First-principles data

## amorphous indium gallium zinc oxide with an atomic ratio of In:Ga:Zn = 5:1:6, O atom (bonded to 4 In; to 3 In without the defect; 3.64 Å from the defect) at interstitial H (charge +1; as a hydroxyl; nearest metals In at 2.6 Å, In at 2.7 Å, In at 2.7 Å, Zn at 2.9 Å and Ga at 2.9 Å)
HSE06 on r2SCAN geometries results
remark: such values missed their lab check; a learned potential made the glass; includes a lasting rearrangement of the glass; the sign means little, as η is near 1
¹⁷O quadrupole coupling constant (C_Q): 2.62 MHz

## α-cristobalite SiO2(101) surface with 4.9 single silanol groups per nm², band of the umbrella of CH3 bonded to Al (2 modes per cell) at the reacting site after the step O-SiMe3* + AlMe3 → O-AlMe2* + SiMe4 (earlier: SiMe3(NMe2) binds at O-H and loses NMe2 as HNMe2), computational cell 1.6 nm² in area
DFT-PBEsol results
remark: not checked against measurements; the product may have lower forms; rough, from few k-points
sum of the two in-plane components of the infrared intensity per cell: 60 km/mol

## the reaction SiClN(CH3)2* → N(CH3)2* + SiCl* on Sc/Si-terminated ScSi(010) (axes c < a < b)
harmonic transition-state theory on rev-vdW-DF2 results
remark: this method missed its lab check on barriers; further bonds break past the saddle
log10 kf(200 °C) in s⁻¹: 6.6
log10 kf(300 °C) in s⁻¹: 7.7
log10 kf(400 °C) in s⁻¹: 8.5

## InP (#216), In primary knock-on atom (PKA), 144-atom cell, T = 0 K, struck atom bound to 4 P atoms, initial momentum tilted about 3° from [111] and 3° from the direction of a bonding partner, P atom 2.5 Å forward along the recoil axis at a lateral offset of 0.1 Å
r2SCAN molecular dynamics results
remark: not checked against measurements
Ed (any lasting lattice damage): 11.4 eV
TDE for Frenkel pair production (PKA or any other atom): 11.4 eV

## cleavage of the Si–O bond by H3PO4 in water for the SiF3-OSiH3 cluster model of SiO2, 1 explicit waters beyond the reactants, c(etchant) = 1 mol/L, associative
LC-ωPBE-D3(BJ)/SMD//B3LYP-D4 results
remark: this method missed its lab check; the change with temperature is unreliable
log10 of the Eyring rate constant per bond (s⁻¹) at 80 °C and 1 M etchant: 3.0
log10 of the Eyring rate constant per bond (s⁻¹) at 160 °C and 1 M etchant: 3.0

## uncovered (110) face of tungsten, surface W atom (bonded to 10 W, and to C of the adsorbate; level with the adsorbate-free surface's top heavy atom) beside reacted COS (split into CO (on W) and S (on W)), adsorbed at an areal density of 0.88/nm²
r2SCAN on r2SCAN+rVV10 geometries results
remark: other products may be lower
atoms-in-molecules (AIM) charge on W in the ground state: 0.34 e
final-state partial charge on W from Bader analysis, including the charge of the core hole: -0.25 e

## gas-phase ion-pair formation e⁻ + V(NtBu)Br3 → VBr3⁻ + NtBu⁺ (rearranged) + e⁻
ωB97M-V//ωB97X-D3(BJ) results
remark: not checked against measurements; far from the other functionals; the double hybrid and the other functionals disagree
thermochemical onset at 0 K: 6.17 eV

## 4H-SiC (P63mc) with Be on 1.56% of the Si sites (7.6×10²⁰ cm⁻³), periodic array of neutral dopants, site beside 4 C (hexagonal), at the undoped r2SCAN lattice, site symmetry 3m, no spin-orbit coupling
HSE06 on r2SCAN geometries results
remark: not checked against measurements; another form is close in energy, and other methods may prefer it; its carriers are neither clearly free nor bound; the valence band edge is ill-defined
calculated average energy above EV of the second-lowest minority-spin defect band in the gap: 0.65 eV
calculated minimum of the second-lowest minority-spin dopant-induced band in the gap relative to the valence band maximum: 0.63 eV
calculated E_top − E_VBM of the second-lowest minority-spin impurity band in the gap: 0.72 eV
filling fraction of the second-lowest in-gap impurity band in the minority-spin channel: 0.0 %
Be weight of the second-lowest minority-spin in-gap impurity band: 9 %
fraction of the second-lowest minority-spin in-gap impurity band localized on the neighbors of Be: 39 %

## Si+Ti co-substituted ZrO2 with the tetragonal P42/nmc structure (cation-site fractions: 3.12% Si, 3.12% Ti), 0 GPa, Zr30SiTiO64 quasirandom supercell, single configuration
r2SCAN+rVV10 results
mean Z* of Si: 3.88 e
mean Z* of Zr: 5.43 e
mean Z* of Ti: 5.21 e
mean Z* of O: -2.69 e

## rutile TiO2, V_Ti center, spin magnetic moments of 2 and 1 μB in charge states 0 and -1, respectively
HISS results
remark: one charge is never the lowest (negative U); one vibration describes it poorly; depends on the cell's size; such barriers missed their lab check, and real ones can be far lower
classical electron-capture energy barrier from the crossing of the configuration-coordinate curves, initial charge 0: 0.05 eV
activation barrier for capture of an electron at charge 0, Marcus model: 0.03 eV

## Si3H8(ads) → SiH3SiH2SiH2(ads) + H(ads) on Si-terminated CoSi2(111) at a Cp precoverage of 4.0 nm⁻², slab area 1.49 × 10⁻¹⁴ cm² per cell
r2SCAN+rVV10//rev-vdW-DF2 results
remark: the same calculation in rev-vdW-DF2 missed its lab check on clean surfaces' barriers; the layer has a lower arrangement that the search missed
energy barrier for the surface reaction from the adsorbed initial state: 1.33 eV
apparent activation energy relative to the gas-phase reactant: 0.65 eV

## bare 4H-SiC(11-20), C atom (in C4H12NSi; bonded to 3 H and Si; one of 2 alike) of reacted SiMe3(NMe2) (split into C4H12NSi (on C and Si) and CH3 (on Si)), coverage 0.93 per nm²
PBEsol ΔSCF on r2SCAN+rVV10 geometries results
remark: its lab check passed, but had no case like this; other products may be lower
C 1s core ionization energy (relative to the vacuum level of the surface with no adsorbate, calibrated using one experimental peak): 290.07 eV
EB(C 1s) − EB(substrate C 1s): 1.97 eV

## amorphous indium gallium zinc oxide with an atomic ratio of In:Ga:Zn = 1:4:1, H atom (neighbours In at 1.80 Å (which has 4 O); nearest O at 2.35 and 2.60 Å) at interstitial H (charge -1; as H on metal; nearest metals In at 1.8 Å, Ga at 2.2 Å, Ga at 2.5 Å, Ga at 2.7 Å and In at 2.8 Å)
LAK on r2SCAN geometries results
remark: such values missed their lab check, which had only other elements; a learned potential made the glass; usually not the lowest form at this charge; includes a lasting rearrangement of the glass
²H quadrupole coupling constant C_Q: 0.058 MHz
quadrupolar asymmetry parameter ηQ: 0.17

## tin cluster (n = 2) on a bare RuO2(110) substrate, lowest-energy 3D or upright configuration
DFT-PBEsol results
remark: the slab's magnetism may be an artefact
smallest Sn-Sn separation within the cluster: 2.78 Å
d_min to surface O: 2.04 Å
cluster charge by Bader (QTAIM) partitioning: 1.16 e
net Hirshfeld spin moment of the cluster: 1.7 Bohr magnetons
adhesion energy of the cluster to the support, without cluster relaxation energy (positive = attractive): 2.17 eV

## isolated Pt adatom at the A step of stepped Hf(0001) (square microfacet)
DFT-PBEsol results
remark: the same calculation in r2SCAN+rVV10 missed its lab check on metal adatoms
adsorption energy of the adatom attached to the step from the lower terrace, free-atom reference (negative = bound): -8.604 eV

## hexagonal La2O3, Cr_La center, charge 0, spin 3/2, about Cs symmetry, nucleus: La with 7 O at 2.36 to 2.80 Å, 3.97 Å from the atom with the most spin, mean of 2 alike
DD-PBE0 on HSE06 geometries results
remark: hardly checked against measurements for such a metal; the isotropic part lacks core polarization
isotropic HFCC for lanthanum-139: 4.89 MHz
axial component T of the ¹³⁹La A-tensor (A∥ = a_iso + 2T): 0.47 MHz